{"formula": "Ge2TeO6", "sg": "P-31m", "case": "gap: G0W0", "xc": "the Bethe-Salpeter equation (on r2SCAN's bands)", "S1 exciton binding energy (BSE) [eV]": 0.175, "energy of the first bright exciton relative to the lowest singlet exciton [meV]": 0.000, "energy spacing from the lowest singlet exciton (S1) to the first nondark one [meV]": 0.000, "first bright exciton's total oscillator strength [per nm³]": 1.36, "lowest bright exciton oscillator strength for optimally polarised light [per nm³]": 2.0}